First-principles data

| Formula | Symmetry | Case | Method | Remark | Result |
|---|---|---|---|---|---|
| monoclinic ZrO$_{2}$ | No. 14 | interstitial carbon atom, ground-state configuration along the migration path | HSE06 | a rival form or path lies close; not checked against measurements | Ω$_{rel}$ for q = +4 with E$_{F}$ at the valence-band maximum 15.5 Å^3; relaxation volume in charge state +4 with the Fermi level at the conduction band minimum 13.2 Å^3 |
| O interstitial in low-density amorphous InGaZnO$_{4}$ (4.75 g/cm³) | - | at a site where it rests at charge 0 as a peroxide ion, with O bonded to Ga at 1.90 Å, In at 2.28 Å, and O bonded to Zn at 2.15 Å, In at 2.25 Å, In at 2.26 Å, Fermi level at the conduction band minimum, against ½O2 | HSE06 (relaxed in HSE06) | a learned potential made the glass; not checked against measurements, and a related check on crystals missed; one site in one model | formation energy in charge state 0 0.87 eV; formation energy in charge state -1 0.11 eV |
| gas-phase SiOI$_{2}$ fragmenting into SiI$_{2}$ and atomic oxygen | - | - | ωB97M-V//ωB97X-D3(BJ) | not checked against measurements | bond cleavage energy at 0 K 5.41 eV |
| the gas-phase reaction BH2Br → BH2 + Br | - | - | a collision-limit estimate on r2SCAN-D4//PBE0-D3(BJ) with Lindemann falloff | not checked against measurements | log10 of the upper-bound first-order rate constant (s⁻¹) at 300 °C under 100 Pa of N$_{2}$ -27.8 |
| bcc W | - | substitutional gallium | r2SCAN | the same calculation in PBEsol missed its lab check | Ω$_{rel}$ -1.2 Å^3; dE_f/dε for biaxial strain in the (110) plane, tension positive 30 meV/%; strain coefficient of the formation energy for uniaxial stress along [100], tension positive 12 meV/% |
| aqueous reaction Si(OH)2(OSiH3)(CH=CH2) + H2O → Si(OH)3(CH=CH2) + SiH3(OH) | - | undissociated species, c = 1 mol/L, pure H2O as implicit solvent only | ωB97M-V/SMD//B3LYP-D4 | checked against only a few measurements | reaction Gibbs energy Δ$_{r}$G at 25 °C 5.2 kJ/mol; electronic energy difference ΔE$_{el}$ (products minus reactants) 19.0 kJ/mol |
| amorphous La2Si2O7 | - | reaction Si-O + H2O → Si-OH + H-O of one molecule with one Si-O bond, at one 1.64 Å bond picked as typical, with the attacked Si bonded to 4 O, and the leaving O to 1 Si and 2 La at angles of 95° and 118° to the bond | r2SCAN on r2SCAN+rVV10 geometries | barely checked against measurements; a learned potential made the glass; other bonds change too; probably about 0.2 eV too low, to judge by coupled cluster on molecules; the search is unsure in glasses with a metal; the highest of 3 saddles; includes the molecule's move from another atom, where it may react more easily; a higher saddle may lie on the way | E$_{act}$ with respect to the molecule's most favorable state next to the bond 1.52 eV |
| the gas-phase reaction TaF4(OtBu) → TaF4 + OtBu | - | - | a collision-limit estimate on PBE0-D3(BJ) | not checked against measurements | log10 of the upper limit to the high-pressure-limit rate constant (s⁻¹) at 200 °C -29.3; log10 of the upper limit to the high-pressure-limit rate constant (s⁻¹) at 300 °C -20.7; log10 of the upper limit to the high-pressure-limit rate constant (s⁻¹) at 400 °C -14.7 |
| the gas-phase dissociative ionization e⁻ + BCl2(OH2) → BCl2⁺ + H2O + 2 e⁻ | - | - | ωB97M-V//ωB97X-D3(BJ) | not checked against measurements | E$_{th}$ (thermochemical, 0 K) 7.53 eV |
| La$_{3}$GaBr$_{3}$ | No. 221 | r2SCAN-relaxed structure | r2SCAN + Boltzmann transport with a constant mean free path | this method missed its lab check; without dispersion, so weakly bound layers or chains may lie too far apart | low-field Hall coefficient R$_{0}$ at T = 295 K -10.9 ×10⁻¹⁰ m³/C |
| α-cristobalite SiO2(101) with 4.9 single silanols per nm² | - | surface O atom (bonded to Si, and to Hf of the adsorbate; 0.4 Å below the adsorbate-free surface's top heavy atom) beside the adsorbed product of the step O-Hf(C5H5)(NMe2)2* + H2 → O-HfH(C5H5)(NMe2)* + HNMe2 (earlier: HfCp(NMe2)3 binds at O-H and loses NMe2 as HNMe2), coverage 0.61 per nm² | r2SCAN on r2SCAN+rVV10 geometries | the product may have lower forms | atoms-in-molecules (AIM) charge on O in the ground state -1.46 e; final-state Bader charge of O, including the core-hole charge -0.83 e |
| elementary step Al(CH$_{3}$)$_{2}$ClF* + * → Al(CH$_{3}$)$_{2}$F* + Cl* on Al$_{3}$Ta(110) with Al termination | - | - | rev-vdW-DF2 | this method puts whole depositions too far uphill | reaction energy for separately adsorbed reactants and products 0.02 eV |